CuAu-ordered GaAlN2 (space group P-4m2) was studied in MACE-MPA-0+D3(BJ) (machine-learned potential), where its energy relative to the Pmn21 structure equals 6.37 meV/atom. kesterite-type copper zinc tin sulphide was studied in PBEsol+U+SOC (remark: doubtful: it includes the strain energy of another functional's geometry), where its energy relative to the Pmn21 structure equals -8.50 meV/atom.